[SCAN] Hf₂TiS₃Se₃, isolated sheet, same cell size and shape as Hf₂ZrS₃Se₃: ionization energy = 6.10 eV
[SevenNet-0 (machine-learned potential)] LiMgPt4 (space group P-6): volume = 15.3 Å³/atom
[rigid-ion Morse (force field)] Ge₃SiO₈ (space group #12), uniaxial strain ε = +0.75% along [100]: energy relative to the unstrained cell = 0.547 meV/atom, uniaxial stress, positive in tension = 2.534 GPa
[HSE06@PBE] Y₂GeSiO₇ (space group #12), uniaxial strain ε = -2% along [100]: calculated band gap = 6.29 eV
[PET-OMAD-S (machine-learned potential)] TaMo2CuAl7 (space group Cm): volume = 14.8 Å³/atom
[PBE] ScGaN₂ (space group #156): shear modulus (Hill average) = 58.28 GPa, Young's modulus (Hill average) = 154.2 GPa, elastic constant C11 = 242.4 GPa, elastic constant C12 = 106.3 GPa, elastic constant C13 = 105.5 GPa
[AM05] NaLiTi4O8 (space group F-43m): density of states within about 0.4 eV of the Fermi level = 0.347 states/eV per atom
[PBE+D3(BJ)] Na₂H₃CO₄F (space group #11), ε_biax = -1% in the (010) plane: calculated band gap = 5.34 eV